monoclinic Sr4GeSeBr2 (P2/m) | r2SCAN+D3(BJ) | onset of strong absorption (10 per μm) 1.417 eV | reflectance at 589 nm 22.51 % | refractive index at 589 nm 2.517 | extinction coefficient at 589 nm 0.790 | refractive index at 193 nm 1.883 | extinction coefficient at 193 nm 0.974
perovskite YScO3, ε = +1.5% along [100], all other strain components zero | r2SCAN meta-GGA | onset of strong absorption (10 per μm) 5.361 eV | reflectance at 589 nm 12.93 % | refractive index at 589 nm 2.123 | extinction coefficient at 589 nm 0.000 | refractive index at 193 nm 2.793 | extinction coefficient at 193 nm 1.042
Cu2BiScSe4 (Amm2) | mBEEF | onset of strong absorption (10 per μm) 1.338 eV | reflectance at 589 nm 36.56 % | refractive index at 589 nm 3.556 | extinction coefficient at 589 nm 1.290 | refractive index at 193 nm 1.485 | extinction coefficient at 193 nm 1.518
columbite-type SnO2, under uniaxial strain of -1.2% in the [001] direction | TASK | onset of strong absorption (10 per μm) 5.095 eV | reflectance at 589 nm 9.139 % | refractive index at 589 nm 1.867 | extinction coefficient at 589 nm 0.000 | refractive index at 193 nm 2.081 | extinction coefficient at 193 nm 0.319; vs experimental value: unstrained SnO2 (P42/mnm): refractive index 1.997 (at 589 nm)
In3Al3P2As4 (P3m1) | MS1 | onset of strong absorption (10 per μm) 2.350 eV | reflectance at 589 nm 32.06 % | refractive index at 589 nm 3.589 | extinction coefficient at 589 nm 0.263 | refractive index at 193 nm 1.344 | extinction coefficient at 193 nm 2.588
monoclinic K4NaLiB2P4 (Cm), under 2 GPa | r2SCAN meta-GGA | onset of strong absorption (10 per μm) 2.643 eV | reflectance at 589 nm 20.99 % | refractive index at 589 nm 2.691 | extinction coefficient at 589 nm 0.000 | refractive index at 193 nm 1.803 | extinction coefficient at 193 nm 1.216
tetragonal ordered Hf0.25Zr0.75O2 (I-42m) | HSE06 hybrid DFT (remark: doubtful: the differences between the cells may be largely numerical noise or rounding) | onset of strong absorption (10 per μm) 5.909 eV | extinction coefficient at 193 nm 0.456
hexagonal CuCNTe (P6_3mc) | HSE06 hybrid DFT | onset of strong absorption (10 per μm) 3.829 eV | reflectance at 589 nm 15.66 % | refractive index at 589 nm 2.310 | extinction coefficient at 589 nm 0.000 | refractive index at 193 nm 1.671 | extinction coefficient at 193 nm 1.185